Within LAK, NaGaSe$_2$ (#187) (on the lattice of InGaSe2) is found to have a N(E) within ~0.2 eV of E$_F$ of 0.587 states/eV per atom.